Relaxed structures from a DFT study of Ga on As's site next to Zn on Ga's site in GaAs (F-43m)

They can include metastable forms, forms that only their symmetry keeps from distorting, and reference structures, such as a clean host or a free molecule. Many lattices were held, and may come from another functional. Learned potentials proposed many of the starting structures, and made any amorphous part.

A supercell with the defect (107 As, 108 Ga and 1 Zn atoms, charge -1), relaxed in r2SCAN:
216
Lattice="0 0 -17.0037 17.0042 0 0 0 -17.0043 0" pbc="T T T"
Ga 14.17 -8.505 -16.998
Ga 0.006 -5.678 -16.977
Ga 11.332 -5.67 -16.999
Ga 14.157 -2.831 -16.976
As 1.376 -15.615 -15.614
As 7.072 -15.595 -15.595
As 12.749 -15.584 -15.583
As 4.241 -12.768 -15.597
As 9.914 -12.755 -15.587
As 15.585 -12.751 -15.584
As 1.417 -9.921 -15.587
As 7.082 -9.925 -15.588
As 12.75 -9.922 -15.584
As 4.254 -7.089 -15.584
As 9.916 -7.09 -15.585
As 15.584 -7.096 -15.577
As 1.43 -4.289 -15.553
As 7.087 -4.254 -15.584
As 12.74 -4.256 -15.576
As 4.235 -1.453 -15.603
As 9.917 -1.417 -15.587
As 15.54 -1.408 -15.547
Ga 0.004 -14.179 -14.177
Ga 5.662 -14.176 -14.175
Ga 11.332 -14.171 -14.171
Ga 2.834 -11.345 -14.176
Ga 8.499 -11.339 -14.17
Ga 14.171 -11.336 -14.167
Ga -0.001 -8.508 -14.164
Ga 5.667 -8.507 -14.171
Ga 11.337 -8.502 -14.167
Ga 8.502 -5.668 -14.168
Ga 14.17 -5.669 -14.166
Ga 5.665 -2.829 -14.173
Ga 11.329 -2.836 -14.164
Ga 17.002 -2.838 -14.182
Ga 2.824 -0.01 -14.202
Ga 8.495 0 -14.174
Ga 2.834 -5.688 -14.148
Ga 14.145 0 -14.143
As 4.243 -15.595 -12.766
As 9.914 -15.588 -12.754
As 15.584 -15.584 -12.75
As 1.415 -12.754 -12.754
As 7.082 -12.756 -12.756
As 12.751 -12.753 -12.753
As 4.25 -9.925 -12.756
As 9.918 -9.92 -12.753
As 7.085 -7.088 -12.753
As 4.254 -4.254 -12.751
As 15.587 -4.251 -12.751
As 1.415 -1.419 -12.759
As 7.087 -1.419 -12.751
As 15.585 -9.919 -12.748
As 1.416 -7.098 -12.74
As 12.753 -7.086 -12.749
As 9.918 -4.253 -12.747
As 12.736 -1.419 -12.737
Ga 2.835 -14.175 -11.343
Ga 8.499 -14.171 -11.339
Ga 14.171 -14.167 -11.335
Ga -0.001 -11.336 -11.335
Ga 5.668 -11.339 -11.339
Ga 11.336 -11.336 -11.335
Ga 2.834 -8.511 -11.334
Ga 8.503 -8.502 -11.335
Ga 14.172 -8.498 -11.33
Ga 0 -5.669 -11.333
Ga 5.67 -5.668 -11.336
Ga 11.34 -5.666 -11.33
Ga 2.832 -2.834 -11.341
Ga 8.503 -2.833 -11.335
Ga 14.17 -2.835 -11.333
Ga 0.001 -0.002 -11.34
Ga 5.664 0 -11.343
Ga 11.327 0.001 -11.33
As 1.417 -15.587 -9.921
As 7.084 -15.588 -9.924
As 12.75 -15.584 -9.921
As 4.251 -12.755 -9.924
As 9.918 -12.753 -9.92
As 15.585 -12.748 -9.919
As 1.416 -9.918 -9.918
As 7.085 -9.92 -9.92
As 12.753 -9.917 -9.917
As 4.253 -7.09 -9.922
As 9.921 -7.085 -9.917
As 15.587 -7.081 -9.911
As 1.417 -4.251 -9.919
As 7.09 -4.253 -9.92
As 12.758 -4.251 -9.911
As 4.251 -1.417 -9.921
As 9.92 -1.418 -9.918
As 15.588 -1.416 -9.918
Ga 14.169 -17 -8.505
Ga -0.001 -14.165 -8.508
Ga 5.667 -14.172 -8.506
Ga 11.337 -14.168 -8.501
Ga 2.834 -11.332 -8.51
Ga 8.503 -11.336 -8.502
Ga 14.172 -11.33 -8.497
Ga 0.002 -8.499 -8.498
Ga 5.671 -8.502 -8.501
Ga 11.341 -8.498 -8.497
Ga 2.839 -5.67 -8.507
Ga 8.508 -5.666 -8.498
Ga 14.182 -5.656 -8.484
Ga 0.004 -2.83 -8.497
Ga 5.674 -2.836 -8.509
Ga 11.339 -2.831 -8.499
Ga 2.835 0 -8.502
Ga 8.508 0.001 -8.511
As 4.255 -15.584 -7.089
As 9.917 -15.584 -7.088
As 15.583 -15.577 -7.097
As 7.085 -12.753 -7.087
As 1.416 -12.739 -7.099
As 12.753 -12.749 -7.085
As 4.254 -9.922 -7.088
As 9.921 -9.917 -7.085
As 15.588 -9.911 -7.079
As 1.422 -7.084 -7.084
As 7.089 -7.086 -7.085
As 12.759 -7.08 -7.079
As 4.262 -4.256 -7.098
As 9.927 -4.251 -7.081
As 15.599 -4.238 -7.062
As 1.42 -1.414 -7.083
As 7.101 -1.419 -7.102
As 12.752 -1.411 -7.086
Ga 0.003 -16.979 -5.679
Ga 11.333 -17 -5.669
Ga 8.503 -14.167 -5.667
Ga 14.17 -14.167 -5.668
Ga 2.834 -14.148 -5.69
Ga 0 -11.335 -5.667
Ga 5.671 -11.336 -5.667
Ga 11.341 -11.33 -5.666
Ga 2.839 -8.505 -5.668
Ga 8.508 -8.498 -5.666
Ga 14.183 -8.483 -5.655
Ga 5.672 -5.669 -5.668
Ga 11.354 -5.656 -5.656
Ga 2.862 -2.831 -5.682
Ga 8.505 -2.835 -5.668
Ga 14.187 -2.791 -5.651
Ga 5.695 0 -5.693
Ga 0.042 -5.645 -5.646
As 1.429 -15.553 -4.293
As 7.088 -15.584 -4.254
As 12.741 -15.577 -4.255
As 4.254 -12.751 -4.254
As 15.588 -12.752 -4.25
As 9.919 -12.748 -4.253
As 1.418 -9.919 -4.25
As 7.09 -9.919 -4.253
As 12.759 -9.911 -4.251
As 4.261 -7.096 -4.254
As 9.927 -7.081 -4.251
As 7.087 -4.251 -4.251
As 4.291 -1.408 -4.298
As 9.92 -1.416 -4.251
As 15.601 -7.06 -4.237
As 1.483 -4.232 -4.233
As 12.776 -4.238 -4.239
As 15.598 -1.354 -4.24
Zn 16.793 -3.04 -3.048
Ga 2.781 -0.063 -2.915
Ga 14.159 -16.979 -2.831
Ga -0.002 -14.185 -2.836
Ga 5.661 -14.179 -2.83
Ga 11.33 -14.165 -2.835
Ga 2.833 -11.341 -2.833
Ga 8.503 -11.336 -2.835
Ga 14.171 -11.335 -2.834
Ga 0.004 -8.498 -2.83
Ga 5.674 -8.508 -2.835
Ga 11.34 -8.499 -2.833
Ga 2.861 -5.678 -2.828
Ga 8.505 -5.669 -2.834
Ga 14.192 -5.645 -2.792
Ga 5.656 -2.838 -2.836
Ga 11.341 -2.83 -2.83
Ga 8.498 -0.002 -2.833
As 4.223 -15.615 -1.458
As 9.917 -15.587 -1.417
As 15.546 -15.553 -1.406
As 1.415 -12.759 -1.419
As 7.084 -12.754 -1.419
As 12.739 -12.739 -1.418
As 4.251 -9.921 -1.417
As 9.92 -9.918 -1.418
As 15.588 -9.919 -1.416
As 1.42 -7.083 -1.414
As 7.098 -7.098 -1.418
As 12.754 -7.084 -1.412
As 4.284 -4.289 -1.404
As 9.919 -4.251 -1.417
As 15.605 -4.231 -1.352
As 7.079 -1.419 -1.419
As 12.755 -1.414 -1.414
Ga 1.562 -1.273 -1.272
Ga 16.923 -0.063 -0.053
Ga 2.822 -14.207 -0.012
Ga 8.495 -14.175 0.001
Ga 14.149 -14.148 0
Ga 0.001 -11.341 -0.002
Ga 5.662 -11.345 0
Ga 11.328 -11.332 0
Ga 2.835 -8.502 0.001
Ga 8.504 -8.511 0
Ga 5.69 -5.688 0
Ga 2.789 -2.896 -0.045
Ga 8.497 -2.834 -0.002
Ga 5.636 -0.01 -0.01
Ga 11.336 0 0.001
